Simulation summary

We ran r²SCAN+rVV10 on r²SCAN geometries on cleavage through a sheet of Sn on Cu sites in the (110) plane of Cu [Fm-3m] (2.77 Sn per nm² or 1 per 4 primitive cells of the plane, neutral cell, cut between atomic planes 1.26 Å apart) (remark: the same calculation in r2SCAN missed its lab check) and found that its E_seg per Sn atom (bulk → relaxed cleavage surface, negative values weaken cohesion) is -1.65 eV and its relative change in relaxed cleavage energy compared with the pristine crystal is -17.1 %.